Computed values

According to DFT-PBEsol, ordered SnS1.5Se0.5 [No. 44] (-1.2% [100] uniaxial strain) has an E(ε) − E(0) of 0.985 meV/atom and a stress along the uniaxial loading direction (positive for tension) of -0.956 GPa.
According to DFT-PBEsol, ordered Hf0.5Zr0.5O2 [No. 59] (external pressure of 1.5 GPa) has a me* of 0.88 mₑ.
According to DFT-PBEsol, BaPbO3 [Imma] (-0.5% uniaxial strain along [100]) has a theoretical minimum direct energy gap of 0.274 eV.
At the MACE-MPA-0 (machine-learned potential) level, CdZn3S2Se2 [R3m] (+2.4% biaxial strain in the (11-20) plane) shows a mean atomic volume of 24.2 Å³/atom.
According to rSCAN, an atomically thin sheet of Cd2AsI (remark: doubtful) has a conduction band minimum below the vacuum level of 3.87 eV.
According to DFT (r2SCAN), TiNbAlC [No. 187] (+1% [0001] uniaxial strain) has a N(E) within ~0.2 eV of EF of 0.328 states/eV per atom.
At the PET-OMAD-S (machine-learned potential) level, Bi2InN3 [Immm] shows a formation enthalpy of 0.53 eV/atom.
At the DFT (r2SCAN) level, Pb2GaNbO6 [No. 38] shows a theoretical minimum direct energy gap of 2.553 eV.